First-principles data

At the PBE level, K1 Mn1 P1 (P4/nmm) (+3% biaxial strain parallel to (001)) (remark: not the ground state) shows a strain normal to the (001) plane of -1.780 %. At the PBEsol level, ordered Sn0.25Si0.25Ge0.5 (I-42d) (-2% biaxial strain parallel to (001)) shows a strain normal to the (001) plane of 1.690 %.